Computed values

ωB97X-D3(BJ) run on transition state of the gas-phase silylation Cu(dmap)2 + SiHCl3 → Cu(SiCl3)(dmap) + Hdmap, doublet path, step 1 of 2; Hdmap: 1-dimethylamino-2-propanol, dmap: 1-dimethylamino-2-propoxide finished: distance between the H and O atoms that become bonded in the reaction = 1.28 Å, Mayer bond order of the new H–O bond made by the reaction = 0.31
ωB97X-D3(BJ) run on the transition state of the gas-phase protolysis MoO2(acac)2 + HN(CH3)2 → MoO2(N(CH3)2)(acac) + Hacac, singlet path; Hacac: acetylacetone (enol), acac: acetylacetonate finished: r(H–O) for the bond being formed = 1.03 Å, Mayer bond order (MBO) of the H–O bond being formed = 0.80
ωB97X-D3(BJ) run on the transition state of the gas-phase reaction MoCp2 + Si(OH)(OSiH3)3 → MoH(OSi(OSiH3)3)Cp2, singlet path; second reactant: a molecular model of a lone silanol; surface modeled: silica finished: r(H–O) for the bond being broken = 1.19 Å, Mayer bond index of the breaking H···O bond = 0.43, r(Mo–H) for the bond being formed = 1.81 Å, Mayer bond order (MBO) of the Mo–H bond being formed = 0.43, r(Mo–O) for the bond being formed = 2.22 Å, Mayer bond order (MBO) of the Mo–O bond being formed = 0.26
DFT (r2SCAN) run on NiSi (Pnma), H-O pair (interstitial H and O off-centre on a vacant Ni site), MnP type structure, 96-site supercell finished: H–O interatomic distance (most energetically favourable geometry identified) = 2.53 Å
ωB97X-D3(BJ) run on reactant complex of the gas-phase protolysis Ir(hfac)(CO)2 + HCOOH → Ir(HCOO)(CO)2 + Hhfac, singlet; Hhfac: hexafluoroacetylacetone (enol), hfac: hexafluoroacetylacetonate finished: distance between the H and O atoms that become bonded in the reaction = 1.56 Å, Mayer bond order of the new H–O bond made by the reaction = 0.17